First-principles data

At the r2SCAN+rVV10 level, LiGeVTe3 [P21/m] shows a mean Bader basin volume V_Bader of Li of 3.9 Å^3, a mean Bader basin volume V_Bader of Ge of 21.3 Å^3, a mean Bader basin volume V_Bader of V of 12.2 Å^3 and a mean Bader basin volume V_Bader of Te of 38.1 Å^3.
At the r2SCAN+rVV10 level, GaH2Br5 [P1] shows a mean Bader basin volume V_Bader of Ga of 13.0 Å^3, a mean Bader basin volume V_Bader of H of 4.6 Å^3 and a mean Bader basin volume V_Bader of Br of 38.0 Å^3.
At the r²SCAN level, Y4GaCSb [Cmcm] shows a mean Bader basin volume V_Bader of Y of 17.4 Å^3, a mean Bader basin volume V_Bader of Ga of 42.8 Å^3, a mean Bader basin volume V_Bader of C of 18.0 Å^3 and a mean Bader basin volume V_Bader of Sb of 45.5 Å^3.
At the r2SCAN+rVV10 level, BaY2Te4 [Cmcm] shows a mean Bader basin volume V_Bader of Ba of 28.6 Å^3, a mean Bader basin volume V_Bader of Y of 16.6 Å^3 and a mean Bader basin volume V_Bader of Te of 46.5 Å^3.
At the r²SCAN level, La2MgAg3Sn4 [P-4m2] shows a mean Bader basin volume V_Bader of La of 25.4 Å^3, a mean Bader basin volume V_Bader of Mg of 7.2 Å^3, a mean Bader basin volume V_Bader of Ag of 23.8 Å^3 and a mean Bader basin volume V_Bader of Sn of 30.3 Å^3.
According to r²SCAN, Sr2Pd4In3 [Cmce] has a mean Bader basin volume V_Bader of Sr of 18.8 Å^3, a mean Bader basin volume V_Bader of Pd of 23.7 Å^3 and a mean Bader basin volume V_Bader of In of 21.5 Å^3.
At the r²SCAN level, A15 triniobium aluminide [Pm-3n] shows a mean Bader basin volume V_Bader of Nb of 18.1 Å^3 and a mean Bader basin volume V_Bader of Al of 15.5 Å^3.
At the r2SCAN+rVV10 level, Na6TlSb4 [C2/c] shows a mean Bader basin volume V_Bader of Na of 11.2 Å^3, a mean Bader basin volume V_Bader of Tl of 31.1 Å^3 and a mean Bader basin volume V_Bader of Sb of 54.1 Å^3.
At the r²SCAN level, Zr2NbAu [P4/mmm] shows a mean Bader basin volume V_Bader of Zr of 16.2 Å^3, a mean Bader basin volume V_Bader of Nb of 21.9 Å^3 and a mean Bader basin volume V_Bader of Au of 25.6 Å^3.
According to r²SCAN, Mg4Au2Ge [R-3m] has a mean Bader basin volume V_Bader of Mg of 6.7 Å^3, a mean Bader basin volume V_Bader of Au of 40.9 Å^3 and a mean Bader basin volume V_Bader of Ge of 29.5 Å^3.
According to r²SCAN, FePd3As2 [C2/m] has a mean Bader basin volume V_Bader of Fe of 10.4 Å^3, a mean Bader basin volume V_Bader of Pd of 16.6 Å^3 and a mean Bader basin volume V_Bader of As of 15.9 Å^3.
According to r²SCAN, PaPtBe [P63/mmc] has a mean Bader basin volume V_Bader of Pa of 19.6 Å^3, a mean Bader basin volume V_Bader of Pt of 29.0 Å^3 and a mean Bader basin volume V_Bader of Be of 4.3 Å^3.